Calculated properties

Task: estimate the RPBE result for carbon incorporated on the nitrogen sublattice (C_{N}) (site 2 of 4) in α-Si3N4 in P31c (1-in-16 replacement) (remark: doubtful: it includes the strain energy of another functional's geometry).
Answer: substitutional energy 2.80 eV

Q: What does PBEsol give for boron incorporated on the carbon sublattice (B_{C}) (site 2 of 2) in Si2CGe in P3m1 (1-in-8 replacement)?
A: The substitutional energy is -1.09 eV.

Task: estimate the LDA result for Zn substituting for In (next to 9 In and 3 Sn) in Ag3In3Sn2 in P3m1 (1 in 12) (remark: doubtful).
Answer: substitutional energy 0.40 eV

Q: What does RPBE give for boron incorporated on the carbon sublattice (B_{C}) in HfZr2CN2 in P-3m1 (1-in-4 replacement) (remark: doubtful: it includes the strain energy of another functional's geometry)?
A: The substitutional energy is 0.82 eV.

Q: What does r2SCAN+rVV10 give for aluminum incorporated on the lead sublattice (Al_{Pb}) in PbMgSeTe in R3m (1-in-7 replacement)?
A: The substitutional energy is 1.14 eV.

Task: estimate the vdW-DF-cx result for vanadium incorporated on the hafnium sublattice in HfTiS4 in Cmmm (1-in-4 replacement) (remark: doubtful: it includes the strain energy of another functional's geometry).
Answer: substitutional energy 2.26 eV

Task: estimate the PBEsol result for copper incorporated on the iron sublattice (Cu_{Fe}) (4-fold site) in Fe3O4 in I4_1/amd (1-in-12 replacement).
Answer: substitutional energy 2.01 eV

Q: What does MACE-MPA-0 (machine-learned potential) give for zinc incorporated on the manganese sublattice (Zn_{Mn}) in MnFeNi6 in Fm-3m (1-in-4 replacement)?
A: The substitutional energy is 0.04 eV.

Task: estimate the PET-MAD-S 1.6 (machine-learned potential) result for arsenic incorporated on the silicon sublattice (As_{Si}) (next to 1 Si and 3 Sn) in SnSi2 in P-3m1 (1-in-16 replacement).
Answer: substitutional energy -0.21 eV

Task: estimate the revTPSS result for Y substituting for Zr in monoclinic ZrO2 in P21/c (1 in 8) (remark: doubtful: it includes the strain energy of another functional's geometry).
Answer: substitutional energy 2.34 eV

Task: estimate the PBE+D3 result for magnesium incorporated on the gallium sublattice (Mg_{Ga}) in In5Ga2AlSb8 in Amm2 (1-in-4 replacement) (remark: doubtful: it includes the strain energy of another functional's geometry).
Answer: substitutional energy 0.12 eV

Q: What does PBEsol give for tellurium incorporated on the arsenic sublattice (Te_{As}) (next to 4 Ga) in Ga2AlPAs2 in P3m1 (1-in-8 replacement) (remark: doubtful: it includes the strain energy of another functional's geometry)?
A: The substitutional energy is 0.96 eV.

Q: What does PBE+D3(BJ) give for S substituting for Se (site 2 of 3) in Hf2ZrSe6 in P-3m1 (1 in 24)?
A: The substitutional energy is -0.51 eV.

Task: estimate the PBE+D3(BJ) result for indium incorporated on the platinum sublattice (In_{Pt}) (next to 3 Se and 3 Te) in a sheet of Pt2SSe2Te (1-in-8 replacement).
Answer: substitutional energy 0.29 eV

Q: What does LDA give for phosphorus incorporated on the carbon sublattice (P_{C}) in Hf3CN2 in P-3m1 (1-in-4 replacement)?
A: The substitutional energy is 1.72 eV.

Q: What does vdW-DF-C09 give for chlorine incorporated on the sulfur sublattice (Cl_{S}) in 2H-WS2 in P6_3/mmc (+2% biaxial strain in the (0001) plane, 1/16 doping)?
A: The substitutional energy is 1.54 eV.

Q: What does LDA give for Al substituting for Ge in GeSb2Se4 in R3m (1 in 4) (remark: doubtful)?
A: The substitutional energy is -0.69 eV.

Q: What does AM05 give for chlorine incorporated on the selenium sublattice (Cl_{Se}) in AgSnSe2 in R-3m (1-in-14 replacement) (remark: doubtful: it includes the strain energy of another functional's geometry)?
A: The substitutional energy is -0.36 eV.

Task: estimate the PBEsol result for tungsten incorporated on the molybdenum sublattice (W_{Mo}) in MoGeSi in I4mm (1-in-9 replacement) (remark: doubtful: it includes the strain energy of another functional's geometry).
Answer: substitutional energy 0.55 eV

Q: What does r2SCAN give for Al substituting for Zn in Mg2Zn2SiGeS8 in C2/m (1 in 4)?
A: The substitutional energy is -1.62 eV.

Task: estimate the LDA result for antimony incorporated on the selenium sublattice (Sb_{Se}) (site 1 of 2) in Al4TeSe2S in P3m1 (1-in-8 replacement) (remark: doubtful: it includes the strain energy of another functional's geometry).
Answer: substitutional energy 2.37 eV

Task: estimate the r2SCAN result for beryllium incorporated on the aluminum sublattice (Be_{Al}) in WZ AlAs (1-in-18 replacement) (remark: doubtful).
Answer: substitutional energy 1.50 eV

Task: estimate the PBEsol result for carbon incorporated on the nitrogen sublattice (C_{N}) in 2H-AlN (+0.75% biaxial strain in the (0001) plane, 1/18 doping).
Answer: substitutional energy 5.09 eV

Task: estimate the SevenNet-0 (machine-learned potential) result for magnesium incorporated on the silver sublattice (Mg_{Ag}) in YAgO2 in P6_3/mmc (at a (0001) biaxial strain of +1.2% (ordered structure's axes), site fraction 1/8).
Answer: substitutional energy -2.48 eV

Q: What does PBE+D3(BJ) give for iodine incorporated on the selenium sublattice (I_{Se}) (6-fold site) in ScSbSe2Te in R3m (1-in-14 replacement)?
A: The substitutional energy is 0.96 eV.

Task: estimate the SevenNet-l3i5 (machine-learned potential) result for nitrogen incorporated on the oxygen sublattice (N_{O}) (site 1 of 2) in SrCa2Cu3O6 in P2/m (1-in-12 replacement).
Answer: substitutional energy 4.08 eV

Task: estimate the PBE result for Sn substituting for Ga in InGaAsSb in R3m (1 in 7) (remark: doubtful: it includes the strain energy of another functional's geometry).
Answer: substitutional energy 0.44 eV

Q: What does SevenNet-l3i5 (machine-learned potential) give for fluorine incorporated on the oxygen sublattice (F_{O}) (site 1 of 2) in Mg2SiO4 in P-3m1 (1-in-24 replacement)?
A: The substitutional energy is 2.42 eV.

Q: What does PBEsol give for C substituting for N (site 1 of 3) in YSc4N5 in R-3m (1 in 15)?
A: The substitutional energy is 4.29 eV.

Q: What does LDA give for lead incorporated on the aluminum sublattice (Pb_{Al}) (site 2 of 4) in YGaAl4N6 in Cm (1-in-8 replacement) (remark: doubtful: it includes the strain energy of another functional's geometry)?
A: The substitutional energy is 5.32 eV.

Task: estimate the PBE result for gallium incorporated on the germanium sublattice (Ga_{Ge}) in thortveitite-type In2Ge2O7 in C2/m (1-in-6 replacement) (remark: doubtful: it includes the strain energy of another functional's geometry).
Answer: substitutional energy 1.58 eV

Q: What does PET-MAD-S 1.6 (machine-learned potential) give for boron incorporated on the silicon sublattice (B_{Si}) (next to 4 Si) in SiGe in P-3m1 (-1.2% biaxial strain in the (0001) plane, 1/16 doping)?
A: The substitutional energy is 0.69 eV.